Computed values

formula	symmetry	method	result
Y2Zn3Ga	Pmm2	r2SCAN	Zn–Zn nearest-neighbor distance 2.51 angstrom; dNN(Zn–Ga) 2.55 angstrom; dNN(Y–Zn) 3.09 angstrom
monoclinic Rb2MgNp3O12	C2/m	r2SCAN+U	dNN(Np–O) 1.85 angstrom; dNN(Mg–O) 2.05 angstrom; dNN(Rb–O) 3.23 angstrom
tetragonal La2ZnAl7	P4mm	r2SCAN	dNN(Zn–Al) 2.48 angstrom; Al–Al nearest-neighbor distance 2.56 angstrom; dNN(La–Al) 3.30 angstrom
monoclinic Cs4Pa3Ge4O17	C2/m	r2SCAN	dNN(Ge–O) 1.74 angstrom; dNN(Pa–O) 2.13 angstrom; dNN(Cs–O) 3.01 angstrom
Mg3Ga8Al3	Immm	r2SCAN	Ga–Ga nearest-neighbor distance 2.53 angstrom; dNN(Ga–Al) 2.67 angstrom; dNN(Mg–Ga) 3.01 angstrom
monoclinic Ca6Zn2O	P21/c	r2SCAN	dNN(Ca–O) 2.44 angstrom; dNN(Ca–Zn) 3.03 angstrom
monoclinic V2Au	C2/m	r2SCAN	V–V nearest-neighbor distance 2.54 angstrom; dNN(V–Au) 2.74 angstrom
orthorhombic FePt2	Immm	r2SCAN	dNN(Fe–Pt) 2.68 angstrom
rhombohedral Li2CaP2O7	R32	r2SCAN	dNN(P–O) 1.52 angstrom; dNN(Li–O) 1.86 angstrom; dNN(Ca–O) 2.38 angstrom
LiTlPaSe3	P21/m	r2SCAN+rVV10	dNN(Li–Se) 2.54 angstrom; dNN(Pa–Se) 2.78 angstrom; dNN(Tl–Se) 3.35 angstrom
rhombohedral HfTi4Ta3N8	R-3m	r2SCAN	dNN(Ti–N) 2.13 angstrom; dNN(Ta–N) 2.19 angstrom; dNN(Hf–N) 2.21 angstrom
triclinic C18H16FeNO3Re	P-1	r2SCAN+rVV10	dNN(H–C) 1.08 angstrom; C–C nearest-neighbor distance 1.21 angstrom; dNN(N–C) 1.34 angstrom; dNN(Re–O) 1.71 angstrom; dNN(Fe–C) 2.02 angstrom
tetragonal Nb2VSb	P42/mmc	r2SCAN	V–V nearest-neighbor distance 2.58 angstrom; Nb–Nb nearest-neighbor distance 2.60 angstrom; dNN(Nb–Sb) 2.89 angstrom
monoclinic La2Pd2Zn3	C2/m	r2SCAN	dNN(Pd–Zn) 2.62 angstrom; dNN(La–Pd) 2.93 angstrom
orthorhombic BaMg2MnSe4	Cmcm	r2SCAN+rVV10	dNN(Mn–Se) 2.44 angstrom; dNN(Mg–Se) 2.69 angstrom; dNN(Ba–Se) 3.20 angstrom
monoclinic BaCoP	P21/c	r2SCAN	dNN(Co–P) 2.19 angstrom; dNN(Ba–Co) 3.18 angstrom